Computed values

Na₂ZnSnSe₄ (Fmm2) / r2SCAN meta-GGA / V/N: 24.1 Å3/atom
GeTiO₃ (P4mm), at 4 GPa / HSE06 hybrid DFT / electron effective mass: 0.38 mₑ
ScZrTaO₆ (P4₂nm) / mBEEF / electron effective mass: 1.63 mₑ
La₃Mg₄Tb (P4/mmm) / HSEsol / electronic DOS in a window of about ±0.2 eV centered on the Fermi energy: 0.981 states/eV per atom / near-EF spin polarization: -24.96 % / highest spin moment of any atom: 6.074 μ_B
BaSrCu2Si2 (P-6m2) / DFT (PBEsol) / electronic DOS in a window of about ±0.4 eV centered on the Fermi energy: 0.633 states/eV per atom
SrIn₂SnO₆ (R3̄), +0.5% biaxial strain in the (0001) plane / MS1 / computed min. direct gap: 2.819 eV
C2N2Te (Cmce), at 4.5 GPa / HLE16 / electron effective mass: 1.34 mₑ
AlB2-type HfB₂, +1% uniaxial strain along [1-100] / r2SCAN meta-GGA / electronic DOS in a window of about ±0.2 eV centered on the Fermi energy: 0.101 states/eV per atom / strain energy Es: 1.800 meV per atom / uniaxial stress (tension positive): 5.822 GPa
TiPtGe (P2₁/m), on the lattice of VPtGe / SevenNet-l3i5 (machine-learned potential) (remark: doubtful: it relaxed to a cell whose proportions differ from the given one's by over 8%) / bulk modulus K: 127 GPa
LaNaSeSO₈ (P3m1), on the lattice of LaAgSeSO8 / DFT (PBEsol) / electron effective mass: 0.81 mₑ
Al4GeSb2Se (I-42m) / DFT (PBEsol) (remark: without LO-TO splitting) / top zone-centre optical mode: 351 1/cm
Zr₃Ga₃Al₂ (Pmmm), -0.75% biaxial strain in the (100) plane / PET-OMat-S (machine-learned potential) / V/N: 18.3 Å3/atom